Computed values

Crystal; Symmetry; System; Method; Remark; Result
Ru3PtGa4; R-3m; (10-10) surface, 4.9 Å film; vdW-DF2; -; density of states within about 0.2 eV of the Fermi energy 0.989 states/eV per atom
MgHgPb2S2Se2; P2/m; -; HSE06; doubtful: the cell and its end members may not have kept one structure; formation energy referenced to the P2/m phases of MgPbSSe and HgPbSSe 27.45 meV per atom